Calculated properties

formula, space group, case, functional, remark, result
rhombohedral ordered Rb2Se0.5Te0.5, R-3m, -, MACE-MPA-0+D3(BJ) (machine-learned potential), -, volume 46 Å³/atom
Cu3AsS4, I-42m, "Ga substituting for As, 1 in 5", SOGGA, -, density of states within about 0.4 eV of the Fermi level 0.369 states/eV per atom
MgLaRu2Ge2, P4mm, "neutral Ge-on-Mg antisite, 24-atom cell, from the pure elements", PET-OMat-S (machine-learned potential), -, defect formation energy 0.7 eV
tetragonal LaFeRuGe2, I-4m2, "neutral interstitial C atom, 25-atom cell", HSEsol, -, density of states within about 0.4 eV of the Fermi level 0.362 states/eV per atom
cubic InNiGe, F-43m, "neutral vacant In site, 24-atom cell", DFT (r2SCAN), -, density of states within about 0.4 eV of the Fermi level 0.471 states/eV per atom
orthorhombic Ir5Rh3, Cmmm, "neutral vacant Rh site (next to 8 Ir and 4 Rh), 32-atom cell", hybrid DFT (HSE06), -, density of states within about 0.4 eV of the Fermi level 0.796 states/eV per atom
cubic AuIn2, Fm-3m, "Ni substitutional on In, 1 in 16", hybrid DFT (HSE06), doubtful: it includes the strain energy of another functional's geometry, substitution energy 1.5 eV
monoclinic CsAgTeS3, P21/c, "Pb substitutional on Ag, 1 in 4", r²SCAN+rVV10, doubtful, substitution energy 0.6 eV
tetragonal YRhBC, P4/nmm, "Si substitutional on C, 1 in 8", TM, doubtful: it includes the strain energy of another functional's geometry, substitution energy 0.1 eV
monoclinic TaNb2W8, C2/m, "(110) surface plane, 9.3 Å film", SOGGA, -, density of states within about 0.2 eV of the Fermi level 0.859 states/eV per atom
cubic Ti4Ni7Ge6, Im-3m, "Zn substitutional on Ni (6-fold site), 1 in 14", hybrid DFT (HSE06), -, density of states within about 0.4 eV of the Fermi level 0.604 states/eV per atom
CaSiF6, R-3, "neutral Si vacancy, 32-atom cell", r²SCAN+D3(BJ)-ATM, -, net spin moment of the cell 4 μB; largest spin moment on one atom 0.656 μB
monoclinic FeCo6Ga3, P21/m, "(010) surface plane, 6.0 Å film", vdW-DF-cx, doubtful: it includes the strain energy of another functional's geometry, surface energy 2.3 J/m2
Mg2Ag3In, P-3m1, "(10-10) surface, 8.1 Å film", DFT (r2SCAN), doubtful, density of states within about 0.2 eV of the Fermi level 0.287 states/eV per atom
tetragonal WPd12Sn3, P4/mmm, -, DFT (r2SCAN), -, lattice constant a 3.966 Å; lattice constant c 16.01 Å
tetragonal ordered PbS0.8Se0.2, I4/m, -, DFT (PBEsol), -, bulk modulus 59 GPa
ScRhCuAl, F-43m, "Ni substituting for Rh, 1 in 8", DFT (PBEsol), -, density of states within about 0.4 eV of the Fermi level 0.542 states/eV per atom
Zr2TaGe2, P4/mbm, "(101) surface, 9.9 Å film", HISS, -, density of states within about 0.2 eV of the Fermi level 0.413 states/eV per atom
monoclinic Ca2BN, C2/m, -, DFT (r2SCAN), -, lattice constant a 12.90 Å; lattice constant b 3.571 Å; lattice constant c 9.309 Å
MoNi2Zn, P4/mmm, "(110) surface, 11.1 Å film", DFT (r2SCAN), -, surface energy 2.4 J/m2
rhombohedral MgSc2MnO6, R-3, -, r²SCAN+rVV10, -, largest spin moment on one atom 2.619 μB
tetragonal Ti2Co, I4/mcm, "(100) surface plane, 11.6 Å film", r²SCAN+rVV10, -, surface energy 2.6 J/m2
YScAgIn, F-43m, "neutral Sc vacancy, 32-atom cell", hybrid DFT (HSE06), -, density of states within about 0.4 eV of the Fermi level 0.488 states/eV per atom
monoclinic ordered Cd0.5Hg0.5Te, Pm, "Ga substitutional on Hg (site 1 of 3), 1 in 6", hybrid DFT (HSE06), -, computed widest gap near the Fermi level 0.312 eV; computed gap between filled and empty levels 0.000 eV
IrO2, P42/mnm, "Sc substituting for Ir, 1 in 8", DFT (r2SCAN), -, substitution energy -6.6 eV
tetragonal La8Zn, I4/mmm, "(110) surface plane, 7.5 Å film", HSEsol, -, computed band gap 0.0 eV
Mg6MnGa2, -, "slab cut parallel to the (10-10) plane, about 14 Å thick (on the ordered crystal's own axes), with Al for the outermost Ga", hybrid DFT (HSE06), -, computed band gap 0.0 eV
tetragonal Sc4Ni5Zn, P4/mmm, -, HSE12s, -, density of states within about 0.4 eV of the Fermi level 0.456 states/eV per atom
epsilon-dititanium nitride, P42/mnm, "(101) surface plane, 10.2 Å film", hybrid DFT (HSE06), doubtful: it includes the strain energy of another functional's geometry, surface energy 2.8 J/m2
trigonal RbNaHgF6, P312, "(11-20) surface plane, 8.8 Å film", HSEsol, -, computed smallest direct gap 0.260 eV
SrNiO3, P63mc, "(10-10) surface, 18.5 Å film", r²SCAN+rVV10, -, surface energy 0.9 J/m2
trigonal TaNbC, P3m1, "(11-20) surface plane, 7.8 Å film", DFT (PBEsol), -, density of states within about 0.2 eV of the Fermi level 0.628 states/eV per atom